dissociation of an isolated MoOCl(OH) molecule into MoO(OH) and Cl⁻ upon capture of a free electron by CCSD(T)//ωB97X-D3(BJ) (remark: not checked against measurements; some of this molecule's thresholds have a large triples correction) => thermochemical threshold energy at 0 K 0.75 eV
scandium trialuminide (Al3Sc) (#221), (100)-oriented surface, outer planes as cut: Al2/AlSc/Al2/AlSc at depths of 0.0/2.0/4.1/6.1 Å by rev-vdW-DF2 (remark: not checked against measurements) => work function 4.46 eV
B2 NiAl (Pm-3m), Ag on Ni's site by DFT-r2SCAN (remark: not checked against measurements) => relaxation volume 8.3 Å³, slope of the formation energy with tensile biaxial strain in the (001) plane -66 meV/%, slope of the formation energy with tensile strain under uniaxial stress along [100] -20 meV/%
isolated Au atom on a suspended pristine InSe monolayer by HSE06+rVV10 on r2SCAN+rVV10 geometries (remark: the same calculation in r2SCAN+rVV10 missed its lab check; may not be converged) => energy relative to the free atom (at the transition state for passing through) -0.49 eV
aniline adsorbed on fluorinated bixbyite Y2O3(111), with 3.1 bridging F per nm², coverage 0.52 per nm², intact by r2SCAN+rVV10 => shortest bond from adsorbate N to surface Y 2.56 Å, shortest hydrogen bond (N-H···F, from the adsorbate's H to the acceptor) 1.96 Å, largest change in N-H bond length on adsorption 0.012 Å
TiN(111) with a monolayer of O occupying the next N sites and an H:O ratio of 1:3 in that layer, versus amorphous SiO2 with 4.1 OH per nm², initial uptake of dicarbonyl(methylcyclopentadienyl)(nitrosyl)molybdenum with no inhibitor, precursor at 10 Pa by transition-state theory on optB88-vdW//r2SCAN+rVV10 (no better than guessing on published processes) (remark: r2SCAN+rVV10 missed its lab check on sticking probabilities; first steps on ideal surfaces, not a film's selectivity; one patch of a glass that a learned potential made; the limits are for a further step that takes 1 s or no time; the slab has a lower form; this approach missed its lab check on selectivity; uptake on oxidised TiN may be too low) => lower limit of log10 of the uptake rate on oxidised TiN over that on SiO2 (150 °C) -10.8, upper limit of log10 of the uptake rate on oxidised TiN over that on SiO2 (150 °C) 0.3
perovskite LaAlO3, (111) film at -2% biaxial strain, space group C2/m, pseudocubic axes a ≤ b ≤ c by DFT-PBEsol (remark: the same calculation in PBEsol on the r2SCAN+rVV10 structure missed its lab check) => optical permittivity along a 4.74, optical permittivity along b 4.80, optical permittivity along c 4.80
a free-standing (100) film of 6 cation layers cut from monoclinic (P21/c) ZrO2, with 1 H2O taken up on each face per 28 Å² cell by one-shot HSE06 on r2SCAN+rVV10 orbitals and geometries (remark: not checked against measurements; sensitive to the arrangement of H; the k-mesh can miss a band edge) => electron affinity (from the bulk band edge, mean of both faces) 2.33 eV
β-Si3N4(0001) surface with 6.0 NH2 and 6.0 NH groups per nm², etch step (*N)2(*NH)SiF + CH2F2(g) → (*N)2SiF2 + *NH(CH2F) (CH2F2 breaking the Si-N back bond (to *NH)), 1.50 nm² cell by transition-state theory on rev-vdW-DF2//r2SCAN+rVV10 (remark: r2SCAN+rVV10 missed its lab check on barriers) => log10 of the rate of crossing the barrier in s⁻¹ (from the gas at 1 Torr, per free site, 25 °C) -60.6, log10 of the rate of crossing the barrier in s⁻¹ (from the gas at 1 Torr, per free site, 250 °C) -34.4, log10 of the rate of crossing the barrier in s⁻¹ (from the gas at 1 Torr, per free site, 600 °C) -20.3, log10 of the rate constant of crossing the barrier in s⁻¹ (from the adsorbed state, 25 °C) -53.8, log10 of the rate constant of crossing the barrier in s⁻¹ (from the adsorbed state, 250 °C) -26.4
reaction RhF6(g) + Al(CH3)3(g) + 3 H2(g) → RhAl(s) + 3 CH3(g) + 6 HF(g) by r2SCAN+rVV10//rev-vdW-DF2 (remark: this method missed its lab check, putting depositions too far uphill) => electronic reaction energy -4.76 eV, reaction free energy with each gas at 1 bar (200 °C) -7.41 eV, reaction free energy with each gas at 1 bar (300 °C) -7.99 eV, reaction free energy with each gas at 1 bar (400 °C) -8.55 eV
amorphous hydrogenated silicon carbide (a-SiC:H) containing 42 at.% hydrogen (Si40C44H60 model), one HF molecule, at one cell's bottleneck, centred 1.13 Å from the nearest atom of the undisturbed glass, closest contact H to H 1.68 Å by rev-vdW-DF2 on r2SCAN+rVV10 geometries (remark: not checked against measurements; the glass is a bond-switching model) => barrier to permeation (highest point of the easiest path through the glass, relative to the free gas) 0.81 eV, barrier to diffusion (highest point of the easiest path through the glass, relative to the lowest site) 1.27 eV
a-Ta2O5 with a surface OH coverage of 4.7 per nm², reaction [C6H6N]* + MoCl5 → Cl* + [C6H6N]MoCl4* at a full inhibitor layer of aniline (bound by aniline + OH* → C6H6N* + H2O; 3.9 per nm²), 1.27 nm² cell by rev-vdW-DF2//r2SCAN+rVV10 (remark: not checked against measurements; from a constrained structure, not a true saddle; one patch of a glass that a learned potential made; the slab has a lower form; the top may be a constrained point on the way into the layer) => transition-state energy (relative to the separated reactants) 0.01 eV